Calculated properties

- thermal ALD of MoSi₂ on Si-terminated hexagonal MoSi₂(101̄1) from Mo(C₆H₆)₂, then SiHCl₃, then H₂, doses: 10 Pa for 2 s then 100 Pa for 10 s then 100 Pa for 10 s, with 5 s purges: a mean-field microkinetic model on RPBE//rev-vdW-DF2 (worse than guessing on published processes) (remark: this model missed its lab check; the model has no sink for the precursor's carbon, so any that stays limits growth; some by-products' volatility is assumed; no growth of MoSi2; that may be false, as this functional puts deposition too far uphill) net Mo GPC at 100 °C 0.00 atoms/nm², net Si GPC at 100 °C 0.00 atoms/nm², net Mo GPC at 200 °C 0.00 atoms/nm², net Si GPC at 200 °C 0.00 atoms/nm², net Mo GPC at 300 °C 0.00 atoms/nm², net Si GPC at 300 °C 0.00 atoms/nm²
- amorphous In-Zn-O with In:Zn = 1:3, In atom (bonded to 5 O; 3.63 Å from the defect) at an O vacancy holding two H (charge +2; as one H on metal and a hydroxyl; the missing O was bonded to 3 In and 1 Zn; nearest metals Zn at 1.7 Å, In at 2.0 Å, In at 2.6 Å, In at 3.0 Å and In at 3.6 Å): LAK on r2SCAN geometries (remark: such values missed their lab check, which had only other elements; a learned potential made the glass) C_Q (e²qQ/h) of ¹¹⁵In -252 MHz
- Cu2Al3 in P-3m1, free-standing 0.82 nm thick (11-20) film, 4 atomic layers, 300 K, current along [0001]: RPBE on rescaled r2SCAN geometries (remark: not checked against measurements) width-normalised Sharvin conductance GSh/W 5.70 G₀/nm, Sharvin conductance per unit area 0.529 ×10¹⁵ S/m², ballistic conductance per unit area relative to bulk 0.862, ratio of electrical conductivity to that of the bulk for a common constant relaxation time 0.703
- gaseous Mn(CO)5, name: pentacarbonylmanganese: binary-encounter-Bethe (BEB) theory on G0W0 levels//ωB97X-D3(BJ) (remark: not checked against measurements) total electron-impact ionization cross section at 50 eV 16.1 Å², total electron-impact ionization cross section at 70 eV 18.1 Å², total electron-impact ionization cross section at 100 eV 18.7 Å², total electron-impact ionization cross section at 200 eV 16.4 Å², total electron-impact ionization cross section at 500 eV 10.4 Å², total electron-impact ionization cross section at 1000 eV 6.54 Å²
- InAs in F-43m, under a constant hydrostatic pressure of 8 GPa, in shear on (111) along [11-2], other stresses relaxed, stress and strain counted from the hydrostatic state: HSE06 on r2SCAN geometries (remark: not checked against measurements) theoretical shear strength estimated at the r2SCAN peak-stress strain 2.80 GPa
- ZrO₂ (polar orthorhombic, Pca2_1) with Ca on 3.12% of cation sites and O-site vacancies of which 1.56% of O sites are compensating and 3.12% uncompensated, mechanically free, single SQS configuration Zr₃₁CaO₆₁, uniform polarization flip, spacer layers turn polar and polar layers turn into spacers: DFT-r2SCAN (remark: not checked against measurements; an electronic state is unsure) ferroelectric switching barrier 36.4 meV per formula unit, reaction energy of polarization switching, E_final − E_initial, without dopant rearrangement 27.8 meV per formula unit, half the switched polarization along c 48.3 μC/cm2
- Zn-doped wurtzite BeO with Zn on 25% of cation sites, no applied stress, one SQS realization with cell contents Be₃₆Zn₁₂O₄₈, uniformly poled (one domain): r2SCAN+rVV10 (remark: not checked against measurements) elastic constant C11 355 GPa, elastic constant C12 134 GPa, elastic constant C13 112 GPa, elastic constant C33 381 GPa, elastic constant C44 101 GPa
- Si₂H₆* → SiH₃SiH₂* + H* on the Ni-terminated (100) surface of δ-Ni₂Si (b < a < c setting) with 2.9 CH₂CHCH₂/nm² preadsorbed, in-plane cell area 1.05 nm²: r2SCAN+rVV10//rev-vdW-DF2 (remark: the same calculation in rev-vdW-DF2 missed its lab check on clean surfaces' barriers; the layer rearranges into a higher form than its reference, and a lower one may exist) saddle-point energy with respect to the gaseous reactant -2.20 eV, coverage-induced shift of the transition-state energy from its clean-surface value, both relative to the gas phase 1.23 eV